Simulation summary

We ran r2SCAN on the (131) surface of orthorhombic Co2As (Amm2) (terminated by 2 As, with Co beneath) and found that its WF is 4.65 eV.
We ran r2SCAN on the (112) surface of orthorhombic Sc2ZrMoO8 (Cmmm) (O-terminated, with 3 O beneath) and found that its γ_surf is 1.14 J m⁻².
When the (001) surface of triclinic ScTi9N9 (P-1) (N-terminated, with 2 Ti beneath) is calculated with r2SCAN, the WF is 3.77 eV.
We ran r2SCAN with HSE06 band edges on an O dopant on a N site in chalcopyrite BeSiN2 (at the chemical potential limit most favorable to the defect) and found that its defect formation energy with EF halfway between the VBM and CBM is 0.12 eV.